GaNiRuTi (space group #99), (110) surface, film thickness 6.5 Å by PET-MAD-S 1.6 (machine-learned potential) => surface energy 1.85 J/m²
wurtzite MgSe, (11-20) surface, film thickness 6.3 Å by revTPSS (remark: doubtful: it includes the strain energy of another functional's geometry) => surface energy 0.48 J/m²
Ga2InAlS6 (space group #146), neutral In-on-Ga antisite (site 1 of 2), supercell size: 30 atoms by PBEsol+D3(BJ) (remark: doubtful) => computed widest gap near the Fermi level 1.349 eV, computed gap between filled and empty levels 1.349 eV
ZnO by GGA-PBE => lattice constant a 3.279 Å, lattice constant c 5.294 Å, density 5.481 g/cm³, mean distance to the nearest neighbour 1.999 Å, shortest distance between two atoms 1.999 Å [lab value: a = 3.249, c = 5.206 Å, density 5.68 g/cm³ (hexagonal (6mm), single crystal)]
ordered Si0.5Ge0.5 (space group #36), +2.4% biaxial strain in the (10-10) plane by rSCAN => computed widest gap near the Fermi level 0.358 eV, computed gap between filled and empty levels 0.358 eV [lab value: Si0.5Ge0.5 (alloy, amorphous): optical gap 1.45 eV (film, hydrogenated a-Si,Ge:H, about 50 at.% Ge, glow discharge, Tauc plot)]
MoSiO4 (space group #65), substitutional F impurity at the O site (next to 1 Si), 12.5% F-doped by GGA-PBEsol (remark: doubtful: the cells may differ in a second way, such as a distortion that only some of them made, so their differences needn't come from the stated change) => lattice constant a 6.370 Å, lattice constant b 6.752 Å, lattice constant c 2.708 Å, mean distance from the doped site to its nearest neighbour 2.087 Å, change in volume per atom 4.388 %
NbVO4 (space group #109), (110) surface, film thickness 9.4 Å by WC => computed band gap 0.00 eV
RbKRe4As4 (space group C2/m), (010) surface, 4.0 Å film by LDA => density of states within about 0.2 eV of the Fermi level 0.989 states/eV per atom
TaB, (110) film, about 11 Å thick, with Nb for the outermost Ta by GGA-PBE => mean distance to the nearest neighbour 2.258 Å, height between the outermost atoms 9.796 Å, distance from a replaced site to the nearest atom of the rest of the film 2.181 Å
AlAs, (110) thin film, ca. 12 Å thick, outermost arsenic exchanged for antimony by GGA-PBE => ionization potential 4.74 eV
MoWTa2S8 (space group #25), neutral S monovacancy (next to 1 Mo and 2 Ta), supercell size: 24 atoms by optB88-vdW => density of states within about 0.4 eV of the Fermi level 0.409 states/eV per atom
Cu2O (space group #224), (111) surface, film thickness 7.2 Å by rigid-ion Morse (force field) => surface energy 0.73 J/m²
NiCo3Pd2O6 (space group #12), (100) surface, film thickness 21.4 Å by GGA-PBE => surface energy 1.00 J/m²
PdPtGeSi (space group #26) by r²SCAN => density of states within about 0.2 eV of the Fermi level 0.234 states/eV per atom
MnSc2GeTe5 (space group #156), neutral Te monovacancy (site 3 of 5), supercell size: 36 atoms by rev-vdW-DF2 => mean outward shift of the defect site's first shell of neighbours 0.036 Å, largest shift of a host atom 0.122 Å
K4Ag2SbAs (space group Amm2) by SevenNet-l3i5 (machine-learned potential) => shear modulus (Hill average) 7.49 GPa, Young's modulus (Hill average) 19.49 GPa, highest zone-centre vibration of the computed cell 210.9 cm⁻¹, energy of mixing from K2AgAs and K2AgSb in the Cmcm structure 3.066 meV/atom, Poisson's ratio (Hill average) 0.301, longitudinal speed of sound in a polycrystal 2.719 km/s
B4N3P (space group R-3m), sheet, 1 layer by r2SCAN+D3(BJ) => computed band gap 3.65 eV
CaSi, (001) thin film, ca. 10 Å thick, outermost calcium exchanged for barium by r²SCAN => work function 2.13 eV
ordered CdS0.8Se0.2 (space group #160) by r²SCAN => volume 26.0 Å³ per atom
PtGeO3 (space group #9) by GGA-PBEsol => volume 11.7 Å³ per atom
Bi2BrI3Cl2, 2D sheet by MS2 (remark: doubtful) => electron affinity 3.98 eV
TiNiGe2 (space group Pmn21), (100) surface, 5.8 Å film by PET-OMat-S (machine-learned potential) => surface energy 1.09 J/m²
AgPb (space group Pm-3m) by WC => density of states within about 0.2 eV of the Fermi level 0.375 states/eV per atom, mean Fermi velocity 10.73 10⁵ m/s
AlGa2As3 (space group #44), (010) surface, film thickness 6.1 Å by PW91 => ionization potential 5.17 eV